{"formula": "Al3AuCa3Ge2", "sg": "No. 157", "case": "neutral point defect Ge_Al, 27-site supercell, all Δμ = 0 relative to the elemental phases", "xc": "DFT-r2SCAN", "ΔEf [eV]": 0.68}
{"formula": "CdS", "sg": "No. 186", "observed": "CdS (phase not stated): band gap 2.4 eV (bulk macrocrystals)", "xc": "MN12-SX", "calculated maximum gap around the Fermi energy [eV]": 1.990, "calculated energy gap between occupied and unoccupied states [eV]": 1.990}
{"formula": "Au3Ga2Pd3Sr2", "sg": "No. 12", "xc": "DFT-PBEsol", "remark": "doubtful: the cell and its end members may not have kept one structure", "formation energy referenced to the P4/nmm phases of SrAu3Ga and SrPd3Ga [meV/atom]": -26.02}
{"formula": "CHf2N(100) surface", "sg": "No. 129", "case": "9.7 Å thick layer", "xc": "DFT-PBEsol", "workfunction [eV]": 3.32}
{"formula": "Bi2NaO6Ru(001) surface", "sg": "No. 14", "case": "8.0 Å thick layer", "xc": "DFT-PBEsol", "remark": "not the ground state", "workfunction [eV]": 4.11}
{"formula": "NbSn2(001) surface", "sg": "No. 139", "case": "4.6 Å thick layer", "xc": "r²SCAN+D3(BJ)-ATM", "workfunction [eV]": 4.26}
{"formula": "CaCu4Mg2", "case": "(100) film, thickness: approx. 8 Å, indexing: ordered cell, substitution: Au for outermost Cu", "xc": "DFT-r2SCAN", "workfunction [eV]": 4.20}
{"formula": "B2CuRh5Sc2", "sg": "No. 127", "case": "neutral point defect Sc_Rh (4-fold site), 40-site supercell, all Δμ = 0 relative to the elemental phases", "xc": "r²SCAN+SOC", "ΔEf [eV]": 1.75}
{"formula": "As3Sr", "sg": "No. 12", "case": "point defect Ge_As (6-fold site), x_Ge = 4.17%", "xc": "DFT-r2SCAN", "a-axis lattice constant [Å]": 9.693, "lattice constant b [Å]": 7.669, "c [Å]": 5.940, "doped-site bond distance d_avg, averaged over the 2 nearest neighbours [Å]": 2.470, "volumetric strain based on volume per atom [%]": -0.171}
{"formula": "M-YTaO4", "sg": "C2/c", "case": "Sn substituting for Ta, 1 in 4", "xc": "PET-OMat-S+D3(BJ) (machine-learned potential)", "substitution energy E_sub [eV]": 6.33}
{"formula": "Cd7HgS7Se", "sg": "R3m", "case": "neutral S vacancy (site 3 of 7), 48-atom cell", "xc": "DFT-r2SCAN", "mean radial shift ⟨Δr⟩ of the defect's first neighbours (negative if inward) [Å]": -0.277, "greatest distance moved by any host atom [Å]": 0.620}
{"formula": "FeGaSc4(110) surface", "sg": "No. 15", "case": "12.5 Å thick layer", "xc": "DFT-HSE06", "remark": "doubtful: it includes the strain energy of another functional's geometry", "surface energy σ [J/m^2]": 1.07}
{"formula": "AuGa3Sc2", "sg": "No. 156", "xc": "DFT-PBEsol", "density of states within about 0.2 eV of the Fermi energy [states/eV per atom]": 0.281, "Hill shear modulus [GPa]": 57.11, "Young's modulus E in the Hill approximation [GPa]": 143.4, "C11 [GPa]": 189.2, "C12 [GPa]": 92.14, "C13 [GPa]": 51.54}
{"formula": "GaLiSe4Zn2", "sg": "No. 121", "case": "neutral point defect Vac_Se, 40 atoms/cell", "xc": "DFT-r2SCAN", "mean radial shift ⟨Δr⟩ of the defect's first neighbours (negative if inward) [Å]": -0.138, "greatest distance moved by any host atom [Å]": 0.697}
{"formula": "rock salt AsNp(001) surface", "case": "5.7 Å thick layer", "xc": "optPBE-vdW", "net magnetic moment μ [μ_B/atom]": 1.99}
{"formula": "Al8Ru", "case": "(100) film, thickness ≈ 13 Å, indexed as {110} in the underlying cubic cell, Co substituted for the outermost Al", "xc": "N12", "workfunction [eV]": 4.35}
{"formula": "ordered In0.75Ga0.25Te0.125Se0.875", "sg": "No. 8", "case": "sheet, 2L", "xc": "r²SCAN+D3(BJ)", "calculated minimum vertical band gap [eV]": 1.492}
{"formula": "FeSc4Te(001) surface", "sg": "No. 15", "case": "7.6 Å thick layer", "xc": "DFT-r2SCAN", "workfunction [eV]": 3.09}
{"formula": "ordered InP0.25As0.75(100) surface", "sg": "No. 31", "case": "8.5 Å thick layer", "xc": "HISS", "ionisation energy [eV]": 5.63}
{"formula": "Co2Ga3Ni", "sg": "No. 123", "xc": "DFT-r2SCAN", "a-axis lattice constant [Å]": 2.773, "c [Å]": 9.103}
{"formula": "hexagonal perovskite BaNiO3", "xc": "DFT-HSE06", "calculated maximum gap around the Fermi energy [eV]": 3.340, "calculated energy gap between occupied and unoccupied states [eV]": 3.340}
{"formula": "kesterite Cu2Se4SnZn", "case": "point defect Pd_Sn, 1-in-4 replacement", "xc": "OFR2", "remark": "doubtful: it includes the strain energy of another functional's geometry", "substitution energy E_sub [eV]": 1.16}
{"formula": "HfInPd2", "sg": "No. 123", "xc": "DFT-r2SCAN", "mean atomic volume [Å3/atom]": 18.1}
{"formula": "AgBa3O9Sb2", "sg": "No. 164", "case": "neutral point defect H_i, 45-site supercell, all Δμ = 0 relative to the elemental phases", "xc": "DFT (LDA)", "remark": "doubtful: it includes the strain energy of another functional's geometry", "ΔEf [eV]": -1.38}